First-principles data

| Crystal | System | Method | Remark | Result |
|---|---|---|---|---|
| gas-phase dissociative ionization e⁻ + NHtBu → NtBu⁺ (rearranged) + H + 2 e⁻ | parent molecule: tert-butylaminyl radical | ωB97M-V//ωB97X-D3(BJ) | not checked against measurements | reaction threshold energy from thermochemistry at 0 K 9.64 eV |
| amorphous indium gallium oxide (1:2 In:Ga) with one O replaced by F | O position with first-shell Ga at 1.86, 1.87, 2.06 Å in the undefected host, E$_F$ at the CB minimum, (1/2)F$_2$ and (1/2)O$_2$ as energy references | HSE06 (relaxed in HSE06) | a learned potential made the glass; not checked against measurements; one site in one model; includes a lasting rearrangement of the glass | E$_{form}$, charge state -1 1.20 eV |
| polar orthorhombic (Pca21) ZrO$_2$ with Sc on 6.25% of the cation sites and compensating vacancies on 1.56% of the O sites | (001) film, ε$_{xx}$ = ε$_{yy}$ = -1%, single SQS cell (Zr$_{30}$Sc$_2$O$_{63}$), lowest unconstrained switching pathway found, 32 f.u. switched | r2SCAN+rVV10 | - | V/N$_{cation}$ at the transition state 33.50 Å^3; computed E$_g$ (at the transition state) 3.95 eV |
| ZB AsGa | hydrogen replacing arsenic, q = +2, H relaxed off-site, no electron–phonon scattering, defect density 1e20 cm⁻³, T = 300 K, relaxation time approximation | r2SCAN + T-matrix and Boltzmann transport | this method missed its lab check on dopants that give free carriers; the defect's scattering is probably a little low; rough, as an atom is too loosely held to be harmonic | 50% accumulation frequency of the lattice thermal conductivity 1.3 THz; phonon mean free path Λ corresponding to a normalized cumulative thermal conductivity of 50% 58 nm |
| isolated O atom adsorbed on the clean α-Al$_2$O$_3$(0001) surface | - | r2SCAN+rVV10 | not checked against measurements | atomic adsorption energy with respect to the isolated atom (negative means binding) -2.034 eV |
| beta-ZrF$_4$ (100) | reaction ZrCl* + F* + HCl(g) → ZrCl2* + HF(g) at a top Zr atom (originally bonded to 6 F), 1.54 nm^2 surface supercell | HSE06-D3(BJ)//r2SCAN+rVV10 | not checked against measurements | ligand uptake energy (negative = exothermic) 0.25 eV |
| single gas-phase pair of neutral Mo and In atoms | lowest-energy spin-unrestricted solution found | scalar-relativistic r2SCAN | - | ⟨S^2⟩ at 0.8 Å separation 0.77; ⟨S^2⟩ at 0.9 Å separation 0.77; ⟨S^2⟩ at 1 Å separation 0.76; ⟨S^2⟩ at 1.1 Å separation 0.76; ⟨S^2⟩ at 1.2 Å separation 0.77; ⟨S^2⟩ at 1.3 Å separation 0.78 |
| elementary step HCOOH* → CHOH* + O* on EtCp-covered Ru(0001) (1.9 EtCp nm⁻²) | cell cross-section 1.59 nm^2 | harmonic transition-state theory on r2SCAN+rVV10//rev-vdW-DF2 | the same calculation in rev-vdW-DF2 missed its lab check on clean surfaces' barriers | base-10 logarithm of the forward reaction rate constant in s⁻¹ at 200 °C 4.8; base-10 logarithm of the forward reaction rate constant in s⁻¹ at 300 °C 6.1; base-10 logarithm of the forward reaction rate constant in s⁻¹ at 400 °C 7.0 |
| one In atom on free-standing graphene with a six-atom hole (one ring) whose 6 rim atoms each carry one H | at the transition state for passing through | r2SCAN+rVV10 | - | sheet distortion energy (E$_{dist}$) 1.58 eV |
| wurtzite GaN doped with 58.3% Sc on the cation sites | no applied stress, one SQS realization with cell contents Sc$_{28}$Ga$_{20}$N$_{48}$ | HSE | this method missed its lab check | computed E$_g$ (counting any defect levels) 3.72 eV |
| Si(110):H with one H on every top-layer Si atom, after uptake of 0.8 HCl per nm² | removal of one surface atom as SiCl(g), 1.25 nm^2 surface supercell | rev-vdW-DF2//r2SCAN+rVV10 | not checked against measurements; a rebuilt layer, which a real surface needn't reach; an upper bound | E$_{rem}$, lowest value among the sites found, any ligands sourced from the surface 5.25 eV |
| hydroxylated MgO(111), with 13.1 bridging OH per nm² | band of the O-H stretch of weakly hydrogen-bonded OH bonded to Hf and three Mg (2 modes per cell) at the reacting site after the step O-H* + HfCl4 → O-HfCl3* + HCl, supercell cross-section 0.9 nm² | GGA-PBEsol | not checked against measurements; the product may have lower forms; rough, from few k-points | infrared intensity per cell, sum of the two in-plane polarizations 83 km/mol |